[HSE06 hybrid DFT] Ca2GaSbN4 (space group Pmn2_1): cell volume per atom = 15 A^3/atom
[r2SCAN meta-GGA] ScMg2Ag (space group F-43m): net magnetization = 0.0 μ_B/atom